Calculated properties

crystal, system, method, remark, "minimum segregation energy over all sites, relative to a substitutional site in bulk W (negative if bound) [eV]"
Mg at the Σ5 (310)[001] symmetric tilt grain boundary in bcc W, one solute atom per 0.79 nm², r2SCAN, this method missed its lab check, -0.29